Simulation summary

missing O atom near the interface of amorphous ZrO2 with amorphous Al2O3 (5.4 Å into the amorphous ZrO2 from interface 1, total charge 0, reaction: the O vacancy + H2 → 2 H on its cations) was studied in HSE06 (remark: one path at one site in one model; the H2 is bound to the site; not checked against measurements), where its EFS − E(site⁰) − E(H2, gas) equals -1.50 eV.